With r2SCAN ΔSCF on r2SCAN+rVV10 geometries, we obtain for a C atom (in C6H16HfN2; bonded to 3 H and N; C-N 1.44 Å) of reacted Hf(NEtMe)4 (split into C6H16HfN2 (on O and Si) and 2 × C3H8N (on Si)) on dried amorphous SiO2, with strained, exposed Si and 1.4 free OH per nm² (coverage 0.69 per nm²) (remark: its lab check passed, but had no case like this; one small patch, and a learned potential made the glass; the surface is metastable, as it has a lower form; other products may be lower) a core-level C 1s binding energy (from the vacuum level of the adsorbate-free surface, calibrated to one measured line) of 291.27 eV.

With PBEsol ΔSCF on r2SCAN+rVV10 geometries, we obtain for a C atom (in C10H24MoN3; bonded to 3 H and N; one of 2 alike) of the adsorbed product of the step N-H* + Mo(NtBu)2(NMe2)2 → N-Mo(NtBu)2(NMe2)* + HNMe2 on β-Si3N4(0001) with 6.0 NH2 and 6.0 NH per nm² (coverage 0.67 per nm²) (remark: its lab check passed, but had no case like this; the product may have lower forms) a core-level C 1s binding energy (from the vacuum level of the adsorbate-free surface, calibrated to one measured line) of 289.69 eV.

With r2SCAN ΔSCF on r2SCAN+rVV10 geometries, we obtain for a C atom (bonded to H, 2 C and Pt; one of 2 alike) of intact adsorbed Pt(MeCp)Me3 on Ru(0001)-(2×2) with 0.25 ML of O in hcp sites (surface concentration Γ = 0.99 nm⁻²) (remark: its lab check passed, but had no case like this; partly dissociated, with a bond stretched by over 18%) a core-level C 1s binding energy (from the Fermi level, calibrated to one measured line) of 284.02 eV.

Calculations on a C atom (in C3H7O; bonded to 3 H and C; C-C 1.54 Å) of reacted iPrOH (split into C3H7O (on Al) and H (on N)) on bare AlN(10-10) (coverage 1.08 per nm²) with PBEsol ΔSCF on r2SCAN+rVV10 geometries (remark: its lab check passed, but had no case like this; other products may be lower) yield a core-level C 1s binding energy (from the vacuum level of the adsorbate-free surface, calibrated to one measured line) of 289.61 eV.